First-principles data

* β-Si3N4(0001) with 6.0 × 10¹⁴ NH2/cm² and 6.0 × 10¹⁴ NH/cm², etch step (*N)2(*NH)Sn(NH2) + HF(g) + H2O(g) → (*N)2(*NH)SnF + H2O(g) + NH3(g) (HF replacing NH2, with H2O as the proton's relay; Sn in place of the reacting Si atom), lateral cell size: 1.50 nm²: transition-state theory on r²SCAN+rVV10 (remark: this method missed its lab check on barriers; the products lie above the transition state) log10 of the rate constant of crossing the barrier in s⁻¹ (from an intermediate, 25 °C) 6.2, log10 of the rate constant of crossing the barrier in s⁻¹ (from an intermediate, 250 °C) 9.0, log10 of the rate constant of crossing the barrier in s⁻¹ (from an intermediate, 600 °C) 10.4
* Ga2O3 with an amorphous structure, Ga atom (bonded to 4 O; to 5 O without the defect; 2.65 Å from the defect) at interstitial H (charge +1; as a hydroxyl; nearest metals Ga at 2.4 Å, Ga at 2.6 Å, Ga at 2.6 Å, Ga at 3.1 Å and Ga at 3.4 Å): LAK on r²SCAN geometries (remark: such values missed their lab check; a learned potential made the glass; includes a lasting rearrangement of the glass) ⁷¹Ga QCC (C_Q) -18.3 MHz
* c-Si, Li–Ga defect pair (Li_{i}–Ga_{Si}), lowest-energy configuration for each charge state: r2SCAN defect relaxation volume for q = 0 8.5 Å3, dE_f/dε for biaxial strain in the (001) plane, tension positive, q = 0 -65 meV/%, lowest slope of formation energy vs. tensile strain among defect orientations, uniaxial stress along [110], charge 0 -33 meV/%, strain sensitivity of the defect formation energy under [110] uniaxial tensile stress, signed maximum over orientations (q = 0) -28 meV/%
* TiSi2(s) formation via TiI4(g) + 4 SiH2Cl2(g) → TiSi2(s) + 2 SiI2(g) + 8 HCl(g): rev-vdW-DF2 (remark: this method missed its lab check, putting depositions too far uphill) reaction energy from total electronic energies 8.59 eV, Gibbs free energy change at 200 °C for gaseous reactants and products each at 1 bar 5.26 eV, Gibbs free energy change at 300 °C for gaseous reactants and products each at 1 bar 4.61 eV, Gibbs free energy change at 400 °C for gaseous reactants and products each at 1 bar 3.96 eV
* oxygen vacancy in amorphous InGaZnO4, mean of 3 O sites, each with 1 Ga + 2 Zn nearest neighbours, E_F = CBM, against ½O2: HSE06 (remark: a learned potential made the glass; not checked against measurements; some of its traps are shallow in r2SCAN, and may ionise in a larger cell) energy required to form the defect in charge state 0 3.48 eV
* gaseous Zr(MeCp)(OMe)⁻, doublet, anion of: methoxo(methylcyclopentadienyl)zirconium: B2GP-PLYP-D3(BJ)//ωB97X-D3(BJ) (remark: a ground state's spin is unsure; spin-contaminated) quartet-state electronic energy with respect to the doublet state 0.06 eV
* free-standing Hf0.5Zr0.5O2 slab (parent phase: tetragonal P42/nmc, orientation: (110), cation layers: 6), indexed with a = 3.6 Å, b = 3.6 Å, c = 5.2 Å, alternating Hf/Zr layers, no adsorbates: r²SCAN+rVV10 (remark: this method missed its lab check; it may have no barrier to the lower form; only metastable) cation interlayer relaxation Δd_1,2 vs. bulk (counted from the surface inward, top and bottom averaged) 2.4 %, cation interlayer relaxation Δd_2,3 vs. bulk (counted from the surface inward, top and bottom averaged) 1.0 %, cation interlayer relaxation Δd_3,4 vs. bulk (counted from the surface inward, top and bottom averaged) 0.6 %
* layer of atomic O on the Al-terminated Al3Ti(110) surface, 10.0 O/nm²: RPBE on rescaled rev-vdW-DF2 geometries (remark: the same calculation in rev-vdW-DF2 missed its lab check on pure metals; the layer reconstructs the surface, and other reconstructions may be lower; metastable, as a structure with one of the layer's atoms under the surface lies lower) mean adsorption energy per O atom (O taken from gaseous H2O minus H2, negative if exothermic) -1.46 eV